Computed values

hydroxylated (101) surface of α-cristobalite SiO₂, 4.9 OH nm⁻², all single silanols, reaction O-H* + SiMe2(NMe2)2 → O-SiMe(NMe2)2* + CH4 (first ligand exchange), lateral cell area of 1.63 nm² by transition-state theory on ωB97M-V//r2SCAN+rVV10 with a CCSD(T) cluster correction (remark: r2SCAN+rVV10 missed its lab check on barriers) -> log₁₀ of the first-order rate constant for reaction from the adsorbed state, in s⁻¹, at 100 °C -15.7, log₁₀ of the first-order rate constant for reaction from the adsorbed state, in s⁻¹, at 200 °C -9.6, log₁₀ of the first-order rate constant for reaction from the adsorbed state, in s⁻¹, at 300 °C -5.6, log₁₀ of the first-order rate constant for reaction from the adsorbed state, in s⁻¹, at 400 °C -2.8
otherwise H-terminated Si(001)-(2×1), reaction CH3* + H* → CH4(g) (recombinative desorption) at neighbouring atoms of two dimers in one row (Si-CH3 and Si-H), lateral cell area of 2.36 nm² by transition-state theory on r2SCAN+rVV10 (remark: this method missed its lab check on barriers; a state with two lone dangling bonds may have a lower, spin-polarized form) -> log10 of k in 1/s for the activated step at a temperature of 400 °C -9.2, log10 of k in 1/s for the activated step at a temperature of 600 °C -4.1, log10 of k in 1/s for the activated step at a temperature of 800 °C -0.8, log10 of k in 1/s for the activated step at a temperature of 1000 °C 1.4
Cl-covered Si(001)-2×1, reaction Ge2H6(g) + Cl* → GeH3* + GeH3Cl(g) (exchange with a surface group; the two bonds swap partners) at a surface Ge atom next to Si, lateral cell area of 2.36 nm² by transition-state theory on HSE06-D3(BJ)//r2SCAN+rVV10 (remark: not checked against measurements; a lower path may exist) -> log₁₀ of the first-order rate constant for reaction from the adsorbed state, in s⁻¹, at 800 °C 1.7